tetragonal CeBiNpN$_{2}$ [I4mm] / r²SCAN / real part of the dielectric function at 633 nm 1.6 / imaginary part of the dielectric constant at a wavelength of 633 nm 12
SrSn2Sb [P4/mmm] / r2SCAN+rVV10 / real part of the dielectric function at 633 nm -25 / imaginary part of the dielectric constant at a wavelength of 633 nm 19